Simulation summary

Calculations on In6Sb3Te2Se (C2/m) with PBEsol yield a formation energy of -0.2 eV/atom. Calculations on SrCu (R-3m) with r2SCAN yield a formation energy of -0.1 eV/atom. With optB88-vdW, we obtain for Mo3TaCN (No. 8) (remark: doubtful: it includes the strain energy of another functional's geometry) a formation energy of -0.4 eV/atom. With PBEsol, we obtain for In3AlAs3Bi (No. 160) a formation energy of -0.1 eV/atom.